Simulation summary

With r2SCAN+U, we obtain for monoclinic As1 Cu2 Ni1 O6 (C2/c) an average partial charge on copper by Bader partitioning of 1.26 e, an average partial charge on nickel by Bader partitioning of 1.45 e, an average partial charge on arsenic by Bader partitioning of 2.79 e and an average partial charge on oxygen by Bader partitioning of -1.13 e.
Calculations on triclinic C22H10Cl4N2 (P-1) with r2SCAN+rVV10 yield an average partial charge on carbon by Bader partitioning of 0.11 e, an average partial charge on hydrogen by Bader partitioning of 0.07 e, an average partial charge on nitrogen by Bader partitioning of -1.23 e and an average partial charge on chlorine by Bader partitioning of -0.16 e.
Calculations on monoclinic Ag1 Ca1 O2 (C2/m) with r2SCAN yield an average partial charge on silver by Bader partitioning of 0.82 e, an average partial charge on calcium by Bader partitioning of 1.57 e and an average partial charge on oxygen by Bader partitioning of -1.20 e.
Calculations on monoclinic Cu1 Si3 Y3 (C2/m) with r2SCAN yield an average partial charge on yttrium by Bader partitioning of 1.54 e, an average partial charge on copper by Bader partitioning of -0.52 e and an average partial charge on silicon by Bader partitioning of -1.37 e.
With r2SCAN, we obtain for Sc3PdCu2Al3 (P-62m) an average partial charge on scandium by Bader partitioning of 1.55 e, an average partial charge on palladium by Bader partitioning of -3.05 e, an average partial charge on copper by Bader partitioning of -1.92 e and an average partial charge on aluminum by Bader partitioning of 0.75 e.
Calculations on orthorhombic Am3 O7 U1 (Cmcm) with r2SCAN+U yield an average partial charge on uranium by Bader partitioning of 2.76 e, an average partial charge on americium by Bader partitioning of 2.09 e and an average partial charge on oxygen by Bader partitioning of -1.29 e.
With r2SCAN, we obtain for monoclinic Cu3 S16 Ti8 (C2/m) an average partial charge on copper by Bader partitioning of 0.68 e, an average partial charge on titanium by Bader partitioning of 1.79 e and an average partial charge on sulfur by Bader partitioning of -1.02 e.
With r2SCAN, we obtain for cubic Ge1 Ni1 Zn1 (F-43m) an average partial charge on nickel by Bader partitioning of -0.41 e, an average partial charge on zinc by Bader partitioning of 0.39 e and an average partial charge on germanium by Bader partitioning of 0.02 e.